formula  space group  system  functional  remark  M_tot per cell [μ_B]  maximum atom-resolved spin moment [μ_B]
BiOBr  -  lead on the bismuth site (Pb_Bi) in a sheet, 1 in 8  GGA-PBEsol  -  1  0.193
Zn3Pb5O8  #99  gallium on the lead site (Ga_Pb) (site 1 of 5), 1 in 10  PBE0  doubtful  0.500  0.046
Sn3Ge5  #156  neutral vacancy on the tin sublattice (V_Sn) (site 1 of 3), 32-atom cell  optB86b-vdW  doubtful  0.307  0.029
AlN  -  neutral vacancy on the nitrogen sublattice (V_N), under +1% of biaxial strain in the (0001) plane, 36-atom cell  GGA-PBEsol  -  1  0.025